Task: estimate the r2SCAN-D4//ωB97X-D3(BJ) result for the gas-phase dissociative ionization e⁻ + Rh(thd)(CO)2 → Rh(thd)(CO)⁺ + CO + 2 e⁻ (thd: 2,2,6,6-tetramethyl-3,5-heptanedionato) (remark: not checked against measurements).
Answer: thermochemical threshold at 0 K 9.77 eV

Q: What does r2SCAN-D4//ωB97X-D3(BJ) give for the gas-phase ion-pair formation e⁻ + ZnMe(nPr) → Zn(nPr)⁺ + CH3⁻ + e⁻ (remark: not checked against measurements)?
A: The thermochemical threshold at 0 K is 9.93 eV.

Q: What does ωB97M-V//ωB97X-D3(BJ) give for the gas-phase ion-pair formation e⁻ + Ru(CO)(PMe3) → Ru(CO)⁻ + PMe3⁺ + e⁻ (remark: not checked against measurements; a ground state's spin is unsure)?
A: The thermochemical threshold at 0 K is 8.44 eV.

Task: estimate the ωB97M-V//ωB97X-D3(BJ) result for the gas-phase ion-pair formation e⁻ + MgCl(NMe2) → Mg(NMe2)⁺ + Cl⁻ + e⁻ (remark: not checked against measurements; a ground state's spin is unsure).
Answer: thermochemical threshold at 0 K 8.16 eV

Q: What does PBE0-D3(BJ)//ωB97X-D3(BJ) give for the gas-phase dissociative electron attachment e⁻ + Mg(NMe2)2 → Mg(NMe2) + NMe2⁻ (remark: not checked against measurements)?
A: The thermochemical threshold at 0 K is 2.23 eV.

Q: What does B2GP-PLYP-D3(BJ)//ωB97X-D3(BJ) give for the gas-phase dissociative electron attachment e⁻ + SiCl3(NHMe) → SiCl3⁻ + NHMe (remark: not checked against measurements)?
A: The thermochemical threshold at 0 K is 1.57 eV.

Task: estimate the ωB97M-V//ωB97X-D3(BJ) result for the gas-phase dissociative electron attachment e⁻ + InMe(nBu) → InMe⁻ + nBu (remark: not checked against measurements).
Answer: thermochemical threshold at 0 K 0.83 eV

Q: What does CCSD(T)//ωB97X-D3(BJ) give for cleavage of the BH2–vinyl bond upon electron attachment to the isolated molecule to give the BH2⁻ anion and C2H3 (remark: not checked against measurements; a ground state's spin is unsure)?
A: The thermochemical threshold at 0 K is 4.72 eV.